Computed values

We ran r2SCAN+rVV10 on the (110) facet of RhCu5 (space group P4/mmm) (3.7 Å film) and found that its electron work function is 4.86 eV.

We ran BEEF-vdW on a neutral Cu vacancy (VCu) (next to 1 Au, 1 Cu and 6 Sn) in CoAu2Cu3Sn6 (space group P3m1) (36-atom cell) and found that its DOS within ~0.4 eV of E_F is 0.460 states/eV per atom.

We ran PBEsol+SOC on the (110) facet of MgMnAu2 (space group P4/mmm) (4.5 Å film) and found that its electron work function is 4.14 eV.

When La2NiS (space group Cmcm) is calculated with PBEsol, the average volume per atom is 23.8 A^3/atom.